{"compound": "ScCo2In", "space_group": "P4/mmm, No. 123", "method": "HISS", "electronic density of states near the Fermi level (within about 0.4 eV) [states/eV per atom]": 0.210}
{"compound": "Sc2Ru12P7", "space_group": "P-6, No. 174", "system": "point defect Se(P) (7-fold site), 1 out of 14", "method": "r²SCAN+D3(BJ)", "electronic density of states near the Fermi level (within about 0.4 eV) [states/eV per atom]": 0.440}
{"compound": "Pt2Cu13", "space_group": "P-1, No. 2", "method": "hybrid DFT (HSE06)", "electronic density of states near the Fermi level (within about 0.4 eV) [states/eV per atom]": 0.251}
{"compound": "ordered Si0.5Sn0.375Ge0.125", "space_group": "P-43m, No. 215", "system": "point defect As(Ge), 1 out of 4", "method": "DFT-PBEsol", "electronic density of states near the Fermi level (within about 0.4 eV) [states/eV per atom]": 0.179}
{"compound": "Cd3SnSe4", "space_group": "P4/mmm", "system": "neutral Sn-on-Cd antisite (site 2 of 2), 32-atom cell", "method": "DFT (r2SCAN)", "electronic density of states near the Fermi level (within about 0.4 eV) [states/eV per atom]": 0.150}
{"compound": "TiPtTe4", "space_group": "P-3m1, No. 164", "method": "rVV10", "electronic density of states near the Fermi level (within about 0.4 eV) [states/eV per atom]": 0.581}
{"compound": "Ta", "space_group": "Im-3m", "system": "Re substituting for Ta, 1 in 32", "method": "hybrid DFT (HSE06)", "electronic density of states near the Fermi level (within about 0.4 eV) [states/eV per atom]": 1.010}
{"compound": "Ba3V2O3S4", "space_group": "P6_3, No. 173", "method": "TM", "electronic density of states near the Fermi level (within about 0.4 eV) [states/eV per atom]": 0.201, "spin polarization near E_F [%]": 82.90, "maximum spin magnetic moment on a single atom [Bohr magnetons]": 1.747}
{"compound": "Ti2Rh", "space_group": "I4/mmm, No. 139", "system": "point defect Cu(Ti), 1 out of 18", "method": "hybrid DFT (HSE06)", "electronic density of states near the Fermi level (within about 0.4 eV) [states/eV per atom]": 0.449}
{"compound": "ZrSb", "space_group": "Cmcm, No. 63", "system": "point defect V(Zr)^{0} (10-fold site), supercell of 36 atoms", "method": "hybrid DFT (HSE06)", "electronic density of states near the Fermi level (within about 0.4 eV) [states/eV per atom]": 0.472}
{"compound": "TiCu2", "space_group": "Cmcm, No. 63", "method": "HSEsol", "electronic density of states near the Fermi level (within about 0.4 eV) [states/eV per atom]": 0.292}
{"compound": "CoPt4Ni3Si8", "space_group": "Pm, No. 6", "method": "hybrid DFT (HSE06)", "electronic density of states near the Fermi level (within about 0.4 eV) [states/eV per atom]": 0.187}
{"compound": "TaRh3", "space_group": "R-3m, No. 166", "method": "DFT (LDA)", "electronic density of states near the Fermi level (within about 0.4 eV) [states/eV per atom]": 0.581}
{"compound": "Ti6NO", "space_group": "P-31c", "system": "neutral O vacancy, 64-atom cell", "method": "HSE12s", "electronic density of states near the Fermi level (within about 0.4 eV) [states/eV per atom]": 0.392}
{"compound": "LaCu2Zn4", "space_group": "I4/mmm, No. 139", "system": "point defect Ca(La), 1 out of 4", "method": "DFT (r2SCAN)", "electronic density of states near the Fermi level (within about 0.4 eV) [states/eV per atom]": 0.286}
{"compound": "ScHf2N3", "space_group": "P-3m1, No. 164", "system": "point defect Bi(Hf), 1 out of 8", "method": "SOGGA", "electronic density of states near the Fermi level (within about 0.4 eV) [states/eV per atom]": 0.253}
{"compound": "A15 Nb3Au", "system": "point defect Sb(Nb), 8.33% Sb-doped", "method": "TM", "electronic density of states near the Fermi level (within about 0.4 eV) [states/eV per atom]": 0.972}
{"compound": "Au2Ag", "space_group": "I4_1/amd, No. 141", "method": "DFT (r2SCAN)", "electronic density of states near the Fermi level (within about 0.4 eV) [states/eV per atom]": 0.289}
{"compound": "LaAlGe", "space_group": "P6_3/mmc, No. 194", "system": "point defect Hf(La) (site 1 of 2), 1 out of 12", "method": "rVV10", "electronic density of states near the Fermi level (within about 0.4 eV) [states/eV per atom]": 0.419}
{"compound": "La2AlSi2", "space_group": "P4/mbm, No. 127", "system": "point defect V(Al)^{0}, supercell of 30 atoms", "method": "DFT (r2SCAN)", "electronic density of states near the Fermi level (within about 0.4 eV) [states/eV per atom]": 0.401}
{"compound": "HfZrN", "space_group": "P2/m, No. 10", "method": "optB88-vdW", "electronic density of states near the Fermi level (within about 0.4 eV) [states/eV per atom]": 0.716}
{"compound": "Co7Cu", "space_group": "R-3m", "method": "r²SCAN+rVV10", "electronic density of states near the Fermi level (within about 0.4 eV) [states/eV per atom]": 0.727, "spin polarization near E_F [%]": -64.50, "maximum spin magnetic moment on a single atom [Bohr magnetons]": 1.933}
{"compound": "Sr5Ge2Si", "space_group": "I4/mcm, No. 140", "system": "point defect Pb(Si), 1 out of 4", "method": "TASK", "electronic density of states near the Fermi level (within about 0.4 eV) [states/eV per atom]": 0.221}
{"compound": "Y2Ni4GeSb3", "space_group": "P-4m2, No. 115", "system": "point defect As(Sb) (4-fold site), 1 out of 12", "method": "DFT-PBEsol", "electronic density of states near the Fermi level (within about 0.4 eV) [states/eV per atom]": 0.474}
{"compound": "Pt5SnP", "space_group": "P4/mmm", "system": "neutral Pt vacancy (12-fold site), 28-atom cell", "method": "HSE03", "electronic density of states near the Fermi level (within about 0.4 eV) [states/eV per atom]": 0.276}
{"compound": "Ge6Si5C", "space_group": "Pmm2", "method": "MS-PBEl", "electronic density of states near the Fermi level (within about 0.4 eV) [states/eV per atom]": 0.060}
{"compound": "NpSbSe", "space_group": "P4/nmm", "method": "DFT (LDA)", "electronic density of states near the Fermi level (within about 0.4 eV) [states/eV per atom]": 2.151, "spin polarization near E_F [%]": 88.05, "maximum spin magnetic moment on a single atom [Bohr magnetons]": 3.705}
{"compound": "V8Rh", "space_group": "I4/mmm, No. 139", "system": "point defect Vac(V)^{0} (next to 8 V), supercell of 27 atoms", "method": "vdW-DF3-opt2", "electronic density of states near the Fermi level (within about 0.4 eV) [states/eV per atom]": 1.173}
{"compound": "MoNi2Si3", "space_group": "Pmc2_1, No. 26", "method": "MS2", "electronic density of states near the Fermi level (within about 0.4 eV) [states/eV per atom]": 0.250}
{"compound": "B2 CoGa", "space_group": "Pm-3m, No. 221", "system": "point defect Cd(Ga), 1 out of 16", "method": "DFT (LDA)", "electronic density of states near the Fermi level (within about 0.4 eV) [states/eV per atom]": 0.598}
{"compound": "Cu3Au-type Ni3In", "method": "OFR2", "electronic density of states near the Fermi level (within about 0.4 eV) [states/eV per atom]": 0.955, "spin polarization near E_F [%]": -34.18, "maximum spin magnetic moment on a single atom [Bohr magnetons]": 0.280}
{"compound": "La4IrPdTe2", "space_group": "P2/m", "system": "neutral Te-on-Ir antisite, 32-atom cell", "method": "vdW-DF3-opt2", "electronic density of states near the Fermi level (within about 0.4 eV) [states/eV per atom]": 0.664}